Computed values

At the r2SCAN meta-GGA level, the (112) surface of Pd5InAs (space group P4/mmm) (ending in 2 Pd over PdInAs) shows a workfunction of 4.7 eV.
According to r2SCAN meta-GGA, the (010) surface plane of Nb5O17Sr5 (space group Pnnm, No. 58) (terminated by O over Sr) has a workfunction of 3.5 eV.
At the r2SCAN meta-GGA level, the (100) surface plane of GaSiV6 (space group Pm-3, No. 200) (terminated by V2Ga over V) shows a workfunction of 4.6 eV.
At the r2SCAN meta-GGA level, the (10-11) surface plane of Pt3Zr5 (space group P6_3/mcm, No. 193) (terminated by ZrPt over Zr) shows a workfunction of 3.7 eV.
At the r2SCAN meta-GGA level, the (121) surface plane of Co4Ni (space group I4/m, No. 87) (terminated by Co4Ni over Co4Ni) shows a workfunction of 5.0 eV.
According to r2SCAN meta-GGA, the (001) surface plane of Ag4InSc5 (space group P4/mmm, No. 123) (terminated by In over Sc) has a workfunction of 4.0 eV.
According to r2SCAN meta-GGA, the (11-1) surface plane of Ag3P11 (space group Cm, No. 8) (terminated by half a layer of Ag over P) has a workfunction of 4.9 eV.
According to r2SCAN meta-GGA, the (110) surface plane of Er2InPd2 (space group P4/mbm, No. 127) (terminated by half a layer of In over Er) has a workfunction of 3.9 eV.
According to r2SCAN meta-GGA, the (110) surface plane of HfN4Ti4 (space group I4/m, No. 87) (terminated by TiN over TiN and TiN) has a workfunction of 2.7 eV.
At the r2SCAN meta-GGA level, the (001) surface plane of CuPd3Sn4Sr2 (space group P-4m2, No. 115) (terminated by Sr over Sn) shows a workfunction of 2.0 eV.
At the r2SCAN meta-GGA level, the (01-12) surface of Sc3Ti5N8 (space group R-3m) (ending in ScTi3N4 over Sc2Ti2N4) shows a workfunction of 2.6 eV.
According to r2SCAN meta-GGA, the (001) surface plane of MgPdSn2Sr (space group P4/nmm, No. 129) (terminated by Sr over Sn) has a workfunction of 2.3 eV.
According to r2SCAN meta-GGA, the (11-20) surface of La3NiWO6S3 (space group P63/m) (ending in half a plane of La over S) has a workfunction of 3.6 eV.
At the r2SCAN meta-GGA level, the (101) surface plane of TbZn3 (space group Pnma, No. 62) (terminated by Zn over Tb) shows a workfunction of 3.7 eV.
At the r2SCAN meta-GGA level, the (10-10) surface plane of NiS6Ti3 (space group R-3, No. 148) (terminated by NiS6Ti3 over NiS6Ti3) shows a workfunction of 5.1 eV.
According to r2SCAN meta-GGA, the (101) surface plane of Al2IrLaPt (space group P4/nmm, No. 129) (terminated by La over IrAl) has a workfunction of 3.2 eV.
According to r2SCAN meta-GGA, the (01-12) surface plane of Al3Hf2Rh (space group R-3m, No. 166) (terminated by half a layer of Al over Hf) has a workfunction of 4.0 eV.
At the r2SCAN+rVV10 level, the (10-1) surface plane of Ge2S3Sb (space group P2_1/m, No. 11) (terminated by S over 2 S) shows a workfunction of 5.3 eV.
According to r2SCAN meta-GGA, the (100) surface plane of clathrate-I Na4Si23 (terminated by Na3Si6 over 2 Si) has a workfunction of 3.4 eV.
At the r2SCAN meta-GGA level, the (001) surface plane of AsFe2LaN (space group Cmcm, No. 63) (terminated by half a layer of LaAs over Fe) shows a workfunction of 3.4 eV.
According to r2SCAN meta-GGA, the (110) surface plane of Ga2Sc (space group Cmmm, No. 65) (terminated by half a layer of Ga over Ga and Sc) has a workfunction of 4.3 eV.
At the r2SCAN meta-GGA level, the (001) surface plane of Ge2Mn2Y (space group I4/mmm, No. 139) (terminated by half a layer of Y over Ge and 2 Mn) shows a workfunction of 3.1 eV.
At the r2SCAN meta-GGA level, the (112) surface plane of LaMgNiSn2 (space group P4/nmm, No. 129) (terminated by Ni over Sn) shows a workfunction of 3.9 eV.
According to r2SCAN meta-GGA, the (111) surface of MgZr3N (space group Pm-3m) (ending in N over MgZr3) has a workfunction of 4.7 eV.
According to r2SCAN meta-GGA, the (100) surface plane of NbZnZr2 (space group P4/mmm, No. 123) (terminated by NbZn over 2 Zr) has a workfunction of 3.6 eV.
According to r2SCAN meta-GGA, the (211) surface plane of Bi2Pd3S2 (space group I2_13, No. 199) (terminated by Pd over S) has a workfunction of 4.7 eV.
At the r2SCAN meta-GGA level, the (210) surface plane of CuGeTi (space group Pnma, No. 62) (terminated by Ge over Ti) shows a workfunction of 4.6 eV.
At the r2SCAN meta-GGA level, the (110) surface plane of O6ReSr2Yb (space group Fm-3m, No. 225) (terminated by 2 O over Sr2YbReO2) shows a workfunction of 3.3 eV.
According to r2SCAN meta-GGA, the (110) surface plane of zinc-blende GeSi (terminated by GeSi over GeSi) has a workfunction of 5.0 eV.
At the r2SCAN meta-GGA level, the (106) surface plane of PdTi8Zn3 (space group P4/mmm, No. 123) (terminated by PdTi8Zn3 over PdTi8Zn3) shows a workfunction of 4.3 eV.
According to r2SCAN meta-GGA, the (001) surface of Mo5B2P (space group I4/mcm) (ending in 2 Mo over MoB2) has a workfunction of 4.0 eV.
At the r2SCAN meta-GGA level, the (01-12) surface plane of La2Ni3Ru (space group R-3m, No. 166) (terminated by half a layer of La over NiRu) shows a workfunction of 3.0 eV.